compound; symmetry; experiment; functional; calculated VBM–CBM gap [eV]
Cs2BiGaBr6; Fm-3m; -; HSE06; 1.1
Cs2SrHgBr6; Fm-3m; -; HSE06; 3.2
CsB2F7; C2; -; PBE; 7.7
NaAcF4; P3; -; r2SCAN; 7.7
Ce2Os9B6; P6/mmm; -; PBE; 0.0
BaB4O7; C2; -; DD-r²SCANH with spin-orbit coupling; 10.3
Rb3AuGe4; Pmmn; -; HSE06; 1.3
LiVMoO6; Ama2; -; PBE; 2.0
BaAl2S4; Ama2; BaAl2S4 (cubic, Pa-3): band gap = 4.1 eV; HSE06; 4.7
ordered BaTe0.5Se1.5; P1; -; r²SCAN+rVV10; 0.6
Ga(OH)F2; P1; -; HSE06; 6.2
Cs2HfF6; P-3m1; -; an optimally tuned hybrid with spin-orbit coupling; 12.4
TlF3; P63/m; -; HSE06; 3.7
BaCaSi2N4; P21; -; HSE06; 4.1
BaTi2N2Se2; Immm; -; HSE06; 0.8
La4Mn3HfO12; P-1; -; PBE; 0.4